Simulation summary

Within r2SCAN+rVV10, Sc2BiSb [P4/mmm] is found to have a net moment of 0.00 μB/atom.
intermetallic Li₂InPb [No. 225] was studied in r²SCAN, where its net moment equals 0.00 μB/atom.
intermetallic La₂Au₂Cd [No. 127] was studied in r2SCAN+rVV10, where its net moment equals 0.00 μB/atom.
Within r²SCAN, thallium silver rhodium fluoride (TlAg₂RhF₆) [No. 146] is found to have a net moment of 0.00 μB/atom.
Within r2SCAN+rVV10, ZrSeS₂ [No. 11] is found to have a net moment of 0.00 μB/atom.
Within r2SCAN+rVV10, LiSbO₃ [No. 161] is found to have a net moment of 0.00 μB/atom.
Within r²SCAN, vanadium cobalt boride (VCoB₃) [No. 63] (remark: the magnetic order is undecided) is found to have a net moment of 0.05 μB/atom.
intermetallic TaPdAu₂ [No. 59] was studied in r²SCAN, where its net moment equals 0.00 μB/atom.